Mg2Mn2SiGe (Imma) / r²SCAN+rVV10 (remark: not the ground state) / formation energy: -0.26 eV atom⁻¹
TiNi6In (P4/mmm) / PBEsol / elastic stiffness c33: 260.8 GPa / elastic stiffness c44: 120.4 GPa / Poisson's ratio (Voigt–Reuss–Hill average): 0.309 / longitudinal sound velocity v_l (polycrystalline): 5.869 km s⁻¹ / speed of sound (shear waves, polycrystal): 3.083 km s⁻¹ / θ_D from elastic constants: 450.3 K
Ba2Zn3Al (Cm) / PET-MAD-S 1.6 (machine-learned potential) / softest optical mode frequency at q = 0 (negative if unstable): 51.47 cm-1
InAlGa2N3As (Pm) / HSE06 / theoretical band gap: 0.00 eV
NbAl5 (Cm) / SevenNet-l3i5 (machine-learned potential) / formation energy: -0.19 eV atom⁻¹
ordered Al0.75In0.25Te (I-42m) / HISS / theoretical band gap: 0.18 eV
Na2SnTeO6 (R-3) / HSE06 / softest optical mode frequency at q = 0 (negative if unstable): 78.86 cm-1
Sr2ZnSeO6 (Fm-3m) / PBEsol / Poisson's ratio (Voigt–Reuss–Hill average): 0.270 / longitudinal sound velocity v_l (polycrystalline): 6.441 km s⁻¹ / speed of sound (shear waves, polycrystal): 3.617 km s⁻¹ / θ_D from elastic constants: 530.9 K
Ti3Ru3GeSi2 (P-62m) / MS2 (remark: doubtful: it includes the strain energy of another functional's geometry) / formation energy: -0.72 eV atom⁻¹
Hf6PtAl2 (P-62m), at 8 GPa / OFR2 / near-Fermi-level density of states (DOS, window half-width ≈ 0.2 eV): 0.785 states/eV per atom
Nb2GaC MAX phase (P63/mmc), +2.4% equibiaxial strain in (10-10), other strain components zero / r2SCAN / theoretical band gap: 0.00 eV
Ba2YAu5S6 (C2/m), on the lattice of Ba2YAg5S6 / DD-r²SCANH / theoretical lowest direct band-gap energy E_dir: 1.897 eV
In5N2AsSb2 (Cm) / SCAN+rVV10 / near-Fermi-level density of states (DOS, window half-width ≈ 0.2 eV): 0.109 states/eV per atom
Ba2MnTeO6 (Fm-3m) / BEEF-vdW (remark: not the ground state) / magnetization M: 0.50 μ_B/atom
RbK3Na2P2 (P3m1) / MACE-MPA-0 (machine-learned potential) / compression modulus: 16 GPa
Cs2Pb2I2Cl3Br (Amm2) / r²SCAN+SOC / m_h* (harmonic average over directions): 0.198 m₀
Al2Ga2N3P (Cm) / PET-MAD-S 1.6 (machine-learned potential) / formation energy: -0.80 eV atom⁻¹
In4AlNSb4 (R3m) / PET-MAD-S 1.6 (machine-learned potential) / formation energy: 0.08 eV atom⁻¹
BaSr2La4O9 (R3) / r2SCAN / mean high-frequency relative permittivity: 3.869 / directionally averaged long-wavelength refractive index: 1.967 / birefringence Δn (n_e − n_o): -0.014
LiCa2AgBr6 (R3), +3% uniaxial strain along [1-100] / PET-OMat-S (machine-learned potential) / total energy per atom referenced to zero strain: 1.618 meV per atom / σ (uniaxial, tension positive): 0.573 GPa
K4Li4SeS3 (I4mm) / PBEsol / theoretical band gap: 2.97 eV
SnS2 (Fd-3m), -3.6% uniaxial strain along [001] / WC / theoretical band gap: 1.02 eV [measured: SnS2 (P-3m1): band gap = 2.22 eV (single crystal, n-type, grown by chlorine vapor transport)]
NaSbW2O8 (I-4) / r2SCAN / formation energy: -2.08 eV atom⁻¹
CdPtSn2O6 (Cmmm) / r²SCAN+rVV10 / theoretical band gap: 0.00 eV